At the r²SCAN level, the (11-22) surface of η-MgZn2 in P63/mmc shows a work function φ of 4.10 eV.
According to r²SCAN+rVV10, a (110) slab of orthorhombic Pd2 Se1 in Pnma, #62 has a work function φ of 5.17 eV.